splitting of adsorbed H₂ into 2 adsorbed hydrogen atoms on the ruthenium (0001) surface bearing 1.9 acetylacetonate groups per square nanometer, 1.59 nm² cell, acac: acetylacetonate | harmonic transition-state theory on rev-vdW-DF2 (remark: this method missed its lab check on clean surfaces' barriers) | log10 of the reverse rate constant in s⁻¹ at 300 °C, per site at unit coverages: 6.6 | log10 of the reactive sticking coefficient at 300 °C, neglecting site blocking by the layer: 0.0
surface reaction Mo(C₂H₅)I₃* + H* ⟶ MoI₃* + C₂H₆* on the Mo(110) slab | harmonic transition-state theory on rev-vdW-DF2 (remark: this method missed its lab check on barriers; a bond is so stretched that an adsorbate may be little more than its pieces; further bonds break past the saddle) | log10 of the reverse rate constant in s⁻¹ at 300 °C, per site at unit coverages: 6.6